Calculated properties

Formula  Symmetry  Case  Method  Result
Al3As2Sb  Imm2, No. 44  -  r2SCAN meta-GGA  longest distance from Sb to its first shell of neighbours 2.660 Å
In3Ga2P2Sb3  C2, No. 5  biaxially strained by +1.6% in the (010) plane  r2SCAN meta-GGA  longest distance from Sb to its first shell of neighbours 2.843 Å; strain normal to the (010) plane -1.590 %
Sb2S3 (antimony trisulfide)  P21/c, No. 14  biaxially strained by -0.8% in the (010) plane  r2SCAN+D3(BJ)  longest distance from Sb to its first shell of neighbours 2.522 Å; strain normal to the (010) plane 0.440 %
Mo3AlGa2Sb3  Fmm2  -1.6% biaxial strain in the (100) plane  r2SCAN meta-GGA  longest distance from Sb to its first shell of neighbours 2.885 Å; strain normal to the (100) plane 0.621 %
ordered In0.8Ga0.2Sb  Imm2, No. 44  biaxially strained by +2.4% in the (001) plane  r2SCAN meta-GGA  longest distance from Sb to its first shell of neighbours 2.865 Å; strain normal to the (001) plane -2.469 %
Al3PSb2  Imm2, No. 44  biaxially strained by +4.5% in the (001) plane  r2SCAN meta-GGA  longest distance from Sb to its first shell of neighbours 2.731 Å; strain normal to the (001) plane -4.541 %
Sc6Bi2SbS3  C2/m, No. 12  -1.6% uniaxial strain parallel to [010]  r2SCAN meta-GGA  longest distance from Sb to its first shell of neighbours 2.917 Å; mean transverse strain 0.417 %
B4P2AsSb  Amm2, No. 38  under 5 GPa pressure  r2SCAN meta-GGA  longest distance from Sb to its first shell of neighbours 2.174 Å; change in volume -3.254 %
BiSbSe2Te  P21/m, No. 11  under 3 GPa pressure  r2SCAN+D3(BJ)  longest distance from Sb to its first shell of neighbours 2.751 Å; change in volume -7.148 %
Sb2SSeTe  P21/m, No. 11  biaxially strained by +2% in the (010) plane  r2SCAN+D3(BJ)  longest distance from Sb to its first shell of neighbours 3.278 Å; strain normal to the (010) plane -0.555 %
CdIn2GeSbAs3  Cm, No. 8  -0.75% uniaxial strain parallel to [010]  r2SCAN meta-GGA  longest distance from Sb to its first shell of neighbours 2.805 Å; mean transverse strain 0.211 %
GaAlAsSb  Pmc21, No. 26  biaxially strained by +1% in the (100) plane  HSE06 hybrid DFT  longest distance from Sb to its first shell of neighbours 2.671 Å; strain normal to the (100) plane -0.545 %
Al4N2PSb  Pm  +1% uniaxial strain along [001]  DFT (PBEsol)  longest distance from Sb to its first shell of neighbours 2.642 Å; mean transverse strain -0.291 %
indium thallium aluminum antimonide In2TlAl2Sb5  Imm2, No. 44  -  r2SCAN meta-GGA  longest distance from Sb to its first shell of neighbours 2.880 Å
In2AlPSb2  Cm  at 4 GPa  HSE06 hybrid DFT  longest distance from Sb to its first shell of neighbours 2.771 Å; change in volume -6.072 %
chalcostibite copper antimony disulfide  -  -0.5% uniaxial strain parallel to [001]  r2SCAN meta-GGA  longest distance from Sb to its first shell of neighbours 2.586 Å; mean transverse strain 0.114 %
Sb2O5 (antimony pentoxide)  Fdd2, No. 43  biaxially strained by -2% in the (001) plane  r2SCAN meta-GGA  longest distance from Sb to its first shell of neighbours 1.978 Å
SbNO  Cc, No. 9  biaxially strained by +1% in the (001) plane  r2SCAN meta-GGA  longest distance from Sb to its first shell of neighbours 1.941 Å; strain normal to the (001) plane -1.062 %
In3Ga3Sb2P4  Cm, No. 8  biaxially strained by +0.8% in the (001) plane  r2SCAN meta-GGA  longest distance from Sb to its first shell of neighbours 2.829 Å; strain normal to the (001) plane -0.625 %
BiSbTe5  Cm, No. 8  -3% uniaxial strain parallel to [010]  r2SCAN+D3(BJ)  longest distance from Sb to its first shell of neighbours 3.475 Å; mean transverse strain 1.196 %
rubidium lithium bismuth antimonide Rb4Li2BiSb  Amm2, No. 38  -1.5% uniaxial strain parallel to [001]  HSE06 hybrid DFT  longest distance from Sb to its first shell of neighbours 2.673 Å; mean transverse strain 0.462 %
SrCaCdAsSb  Cmc21, No. 36  +2% uniaxial strain parallel to [100]  HSE06 hybrid DFT  longest distance from Sb to its first shell of neighbours 3.411 Å; mean transverse strain -0.649 %
Si2Sb2TeSe5  P1  -  r2SCAN+D3(BJ)  longest distance from Sb to its first shell of neighbours 3.050 Å
Al8P5Sb3  Pm  +1.5% biaxial strain in the (010) plane  HSE06 hybrid DFT  longest distance from Sb to its first shell of neighbours 2.694 Å; strain normal to the (010) plane -0.867 %